Calculated properties

AlOs2O6 (P2_1/m) | DFT (r2SCAN) | atomic volume 9.9 A^3/atom